Calculated properties

We ran r²SCAN on the (101) surface of Pt5PdZn4 (space group P4/mmm) (11.1 Å film) and found that its mean distance to the nearest neighbour is 2.599 Å, its distance between the film's outermost nuclei is 10.52 Å and its shortest distance between two atoms is 2.535 Å.
When CoAg(11-20) (space group No. 156) (5.4 Å thick layer) is calculated with r²SCAN, the mean distance to the nearest neighbour is 2.481 Å, the distance between the film's outermost nuclei is 4.338 Å and the shortest distance between two atoms is 2.269 Å.
We ran GGA-PBEsol on a thin film exposing the (100) face of La3PtTe2 (approximately 9 Å thick, indexed in the ordered unit cell, with S on the outermost Te sites) and found that its mean distance to the nearest neighbour is 2.868 Å, its height between the outermost atoms is 6.665 Å and its distance from a replaced site to the nearest atom of the rest of the film is 2.838 Å.
When an atomically thin sheet of TeO3 (space group No. 12) (2 ML) is calculated with HSE06+D3, the mean distance to the nearest neighbour is 1.931 Å, the height between the outermost atoms is 7.084 Å and the mean spacing of the layers is 4.940 Å.
We ran GGA-PBEsol on a thin film exposing the (101) face of V2Fe3Al (roughly 11 Å in thickness, a {310} face of the cubic parent, outermost iron substituted with copper) and found that its mean distance to the nearest neighbour is 2.409 Å, its height between the outermost atoms is 10.17 Å and its distance from a replaced site to the nearest atom of the rest of the film is 2.457 Å.
We ran r²SCAN on CrIr4(001) (space group No. 87) (3.8 Å thick layer) (remark: doubtful) and found that its mean distance to the nearest neighbour is 2.578 Å, its distance between the film's outermost nuclei is 2.073 Å and its shortest distance between two atoms is 2.569 Å.
We ran r²SCAN on the (110) surface of CaYAuGe (space group F-43m) (7.5 Å film) and found that its mean distance to the nearest neighbour is 3.007 Å, its distance between the film's outermost nuclei is 5.516 Å and its shortest distance between two atoms is 2.896 Å.
We ran GGA-PBEsol on a thin film exposing the (10-10) face of HfNbCSn (approximately 8 Å thick, with Ge on the outermost Sn sites) and found that its mean distance to the nearest neighbour is 2.321 Å, its height between the outermost atoms is 7.209 Å and its distance from a replaced site to the nearest atom of the rest of the film is 2.704 Å.
We ran r²SCAN on the (100) surface of NaZnAsO4 (space group I-4) (5.1 Å film) and found that its mean distance to the nearest neighbour is 1.835 Å, its distance between the film's outermost nuclei is 3.336 Å and its shortest distance between two atoms is 1.696 Å.
When a thin film exposing the (010) face of GdSi (approximately 8 Å thick, with La on the outermost Gd sites) is calculated with GGA-PBEsol, the mean distance to the nearest neighbour is 2.682 Å, the height between the outermost atoms is 6.194 Å and the distance from a replaced site to the nearest atom of the rest of the film is 3.030 Å.
We ran r²SCAN on LaScRhSi2(100) (space group No. 119) (6.2 Å thick layer) and found that its mean distance to the nearest neighbour is 2.604 Å, its distance between the film's outermost nuclei is 4.537 Å and its shortest distance between two atoms is 2.402 Å.
When LaAuGe(11-20) (space group No. 187) (8.8 Å thick layer) is calculated with r²SCAN, the mean distance to the nearest neighbour is 2.731 Å, the distance between the film's outermost nuclei is 6.900 Å and the shortest distance between two atoms is 2.513 Å.
We ran r²SCAN on Ti4TaAl5(110) (space group No. 10) (7.7 Å thick layer) and found that its mean distance to the nearest neighbour is 2.703 Å, its distance between the film's outermost nuclei is 7.022 Å and its shortest distance between two atoms is 2.576 Å.
When the (100) surface of La5P4As (space group Immm) (8.5 Å film) is calculated with r²SCAN, the mean distance to the nearest neighbour is 2.864 Å, the distance between the film's outermost nuclei is 6.377 Å and the shortest distance between two atoms is 2.843 Å.
We ran GGA-PBEsol on TiW2AgAl5(010) (space group No. 42) (20.2 Å thick layer) and found that its mean distance to the nearest neighbour is 2.619 Å, its distance between the film's outermost nuclei is 18.32 Å and its shortest distance between two atoms is 2.534 Å.
When LaRhBN(001) (space group No. 129) (14.9 Å thick layer) is calculated with r²SCAN, the mean distance to the nearest neighbour is 1.936 Å, the distance between the film's outermost nuclei is 12.55 Å and the shortest distance between two atoms is 1.440 Å.
We ran GGA-PBEsol on a thin film exposing the (100) face of Sc3PdO (approximately 9 Å thick, indexed in the ordered unit cell, with In on the outermost Sc sites) and found that its mean distance to the nearest neighbour is 2.314 Å, its height between the outermost atoms is 8.461 Å and its distance from a replaced site to the nearest atom of the rest of the film is 2.702 Å.
When Ta2AlC(11-20) (space group No. 160) (9.2 Å thick layer) is calculated with r²SCAN, the mean distance to the nearest neighbour is 2.275 Å, the distance between the film's outermost nuclei is 7.622 Å and the shortest distance between two atoms is 2.045 Å.
We ran r²SCAN on B2 TiRu(110) (8.6 Å thick layer) and found that its mean distance to the nearest neighbour is 2.595 Å, its distance between the film's outermost nuclei is 6.500 Å and its shortest distance between two atoms is 2.533 Å.
We ran GGA-PBEsol on a thin film exposing the (110) face of MgTiZn2 (approximately 9 Å thick, with Ag on the outermost Mg sites) and found that its mean distance to the nearest neighbour is 2.683 Å, its height between the outermost atoms is 6.936 Å and its distance from a replaced site to the nearest atom of the rest of the film is 2.687 Å.
We ran r²SCAN on Sn3BiTe4(10-10) (space group No. 166) (5.3 Å thick layer) and found that its mean distance to the nearest neighbour is 2.925 Å, its distance between the film's outermost nuclei is 5.021 Å and its shortest distance between two atoms is 2.884 Å.
When SrLaPd2As2(11-20) (space group No. 164) (6.5 Å thick layer) is calculated with r²SCAN, the mean distance to the nearest neighbour is 2.683 Å, the distance between the film's outermost nuclei is 4.529 Å and the shortest distance between two atoms is 2.453 Å.
We ran r2SCAN+D3(BJ) on an atomically thin sheet of VP2S6 (space group No. 146) (thickness 1 layer) and found that its mean distance to the nearest neighbour is 2.073 Å, its height between the outermost atoms is 3.150 Å and its lattice constant a is 5.907 Å.
When HgGeSe(100) (space group No. 31) (9.7 Å thick layer) is calculated with GGA-PBEsol, the mean distance to the nearest neighbour is 2.613 Å, the distance between the film's outermost nuclei is 7.791 Å and the shortest distance between two atoms is 2.444 Å.
We ran HSE on Pb4S3Se(001) (space group No. 11) (11.9 Å thick layer) and found that its mean distance to the nearest neighbour is 2.734 Å, its distance between the film's outermost nuclei is 9.003 Å and its shortest distance between two atoms is 2.698 Å.
When a thin film exposing the (110) face of Y5RuCu4 (approximately 7 Å thick, with Pd on the outermost Cu sites) is calculated with GGA-PBEsol, the mean distance to the nearest neighbour is 2.862 Å, the height between the outermost atoms is 4.959 Å and the distance from a replaced site to the nearest atom of the rest of the film is 2.801 Å.
When BaSrTe2(11-20) (space group No. 160) (7.0 Å thick layer) is calculated with HSE, the mean distance to the nearest neighbour is 3.249 Å, the distance between the film's outermost nuclei is 4.788 Å and the shortest distance between two atoms is 3.187 Å.
We ran r²SCAN on CuSnSb(110) (space group No. 216) (4.6 Å thick layer) and found that its mean distance to the nearest neighbour is 2.608 Å, its distance between the film's outermost nuclei is 2.668 Å and its shortest distance between two atoms is 2.581 Å.
When CaAu3Sn3(010) (space group No. 11) (9.4 Å thick layer) is calculated with r²SCAN, the mean distance to the nearest neighbour is 2.786 Å, the distance between the film's outermost nuclei is 7.441 Å and the shortest distance between two atoms is 2.711 Å.
When a (110) film of La2AuGe (about 10 Å thick (on the ordered crystal's own axes), with Ce for the outermost La) is calculated with GGA-PBEsol, the mean distance to the nearest neighbour is 3.036 Å, the height between the outermost atoms is 7.848 Å and the distance from a replaced site to the nearest atom of the rest of the film is 2.929 Å.
When ScTiPd2(110) (space group No. 123) (6.7 Å thick layer) is calculated with r²SCAN, the mean distance to the nearest neighbour is 2.657 Å, the distance between the film's outermost nuclei is 4.670 Å and the shortest distance between two atoms is 2.537 Å.
When a thin film exposing the (10-10) face of Ba5Ca (approximately 13 Å in thickness, {11-20}-oriented in the parent hexagonal frame, lanthanum in place of the outermost barium) is calculated with GGA-PBEsol, the mean distance to the nearest neighbour is 3.479 Å, the height between the outermost atoms is 9.229 Å and the distance from a replaced site to the nearest atom of the rest of the film is 3.415 Å.